Computed values

1. orthorhombic HfO2 (hafnium dioxide) (Pca21), Ti substituting for Hf, charge +1, spin 1/2, about C1 symmetry, nucleus: O with 3 Hf at 2.02 to 2.19 Å, 5.06 Å from the atom with the most spin: r²SCAN on HSE06 geometries (remark: a lower, rearranged state exists; the electron may be partly the host's own; in a test radical the isotropic part was over 25% off the all-electron value) ¹⁷O Fermi contact term -4.06 MHz, anisotropic ¹⁷O hyperfine coupling constant b (A∥ = a + 2b) -3.92 MHz
2. θ-Al2O3 (C2/m), Ga on Al's site next to a vacancy of O, charge +1, spin 1/2, on the Al site with 4 O at a mean 1.77 Å and the O site with 3 Al at a mean 1.83 Å, about Cs symmetry, nucleus: O with 3 Al at 1.77 to 1.89 Å, 3.39 Å from the atom with the most spin, mean of 2 alike: r²SCAN on HSE06 geometries (remark: this charge is never the stable one; in a test radical the isotropic part was over 25% off the all-electron value) ¹⁷O Fermi contact term -6.97 MHz, anisotropic ¹⁷O hyperfine coupling constant b (A∥ = a + 2b) -2.14 MHz
3. baddeleyite (zirconium oxide), S substituting for O, charge +1, spin 1/2, on the O site with 3 Zr at a mean 2.09 Å, about C1 symmetry, nucleus: O with 3 Zr at 2.07 to 2.17 Å, 3.03 Å from the atom with the most spin: DD-PBE0 on HSE06 geometries (remark: this charge is never the stable one) ¹⁷O Fermi contact term -5.85 MHz, anisotropic ¹⁷O hyperfine coupling constant b (A∥ = a + 2b) -3.96 MHz, nuclear quadrupole coupling constant of ¹⁷O 1.61 MHz, Voronoi atomic spin population ρ 0.027 electrons